First-principles data

crystal	case	theory	remark	mean energy of the Sb p level in the valence band (above the valence band edge) [eV]	bottom of the Sb p level in the valence band (above the valence band edge) [eV]	top of the Sb p level in the valence band (above the valence band edge) [eV]	filling of the Sb p level in the valence band [%]	share on Sb of the Sb p level in the valence band [%]
Te-site-doped CdTe (F-43m) with 9.0×10²⁰ Sb atoms per cm³ (6.25% of that sublattice)	periodic impurity array (q = 0), undoped r2SCAN+rVV10 latt. params., w/o SOC	r²SCAN	not checked against measurements	-0.47	-0.72	-0.24	100	31